Computed values

Crystal & Space group & Case & Functional & Result & measured \\
\hline
isokite (CaFMgO$_4$P) & - & +3.38% shear strain between [100] and [010] & r2SCAN+D4 & mean electronic relative permittivity 2.623; long-wavelength refractive index (mean over directions) 1.619 & unstrained CaFMgO4P (isokite, C2/c): refractive index = 1.594 (at 589 nm, monoclinic) \\
Cl$_4$Cs$_2$Mg & I4/mmm, #139 & - & EV93 & mean electronic relative permittivity 2.548; long-wavelength refractive index (mean over directions) 1.596; birefringence (extraordinary less ordinary index) -0.014 & - \\
Mg$_3$Se$_4$Zn & Amm2, #38 & - & r2SCAN+D4 & mean electronic relative permittivity 4.506; long-wavelength refractive index (mean over directions) 2.123 & - \\
Sr6S5Se & C2/m & - & DFT (PBEsol) & mean electronic relative permittivity 4.942; long-wavelength refractive index (mean over directions) 2.223 & - \\